LuGe (Cmcm); DFT-PBEsol; line resistivity at 8 nm linewidth and 300 K (square cross-section) 16.5 μΩ·cm
wurtzite InSb, spin-restricted; DFT-r2SCAN; formation enthalpy -0.2 eV/atom; vs observed: InSb (cubic, F-43m): formation enthalpy = -30.5 kJ/mol (298 K)